bare (010)-oriented β-Ga2O3 surface, surface Ga atom (bonded to 3 O, and to O of the adsorbate; 0.1 Å below the adsorbate-free surface's top heavy atom) beside intact adsorbed EtOH, coverage 0.73 × 10¹⁴ cm⁻² by HSE06 ΔSCF on r2SCAN+rVV10 geometries (remark: its lab check passed, but had no case like this; the surface is metastable, as it has a lower form) → Ga 2p3/2 BE shift from the substrate signal -0.18 eV
amorphous InGaZnO4 with 6.9 OH per nm², surface Ga atom (bonded to 4 O, and to Cl of the adsorbate; 2.3 Å below the adsorbate-free surface's top heavy atom) beside the adsorbed product of the step O-H* + O-ZrCl3* → (O)2ZrCl2* + HCl (earlier: ZrCl4 binds at O-H and loses Cl as HCl), coverage 0.86 per nm² by HSE06 ΔSCF on r2SCAN+rVV10 geometries (remark: its lab check passed, but had no case like this; one small patch, and a learned potential made the glass; the surface is metastable, as it has a lower form; the product may have lower forms) → Ga 2p3/2 BE shift from the substrate signal 0.41 eV
OH-terminated α-cristobalite SiO2(101) bearing 4.9 single Si–OH groups per square nanometer, Ga atom (in C4H10GaO3; bonded to 2 C, and to O of the surface) of the adsorbed product of the step O-GaEt2* + O3 → O-GaEt(CH2CH2-OOOH)* (earlier: GaEt3 binds at O-H and loses Et as C2H6), coverage 0.61 × 10¹⁴ cm⁻² by PBEsol ΔSCF on r2SCAN+rVV10 geometries (remark: not checked against measurements; the product may have lower forms) → ΔBE Ga 2p3/2 vs. isolated GaEt3 molecule (Ga bonded to 3 C) 0.04 eV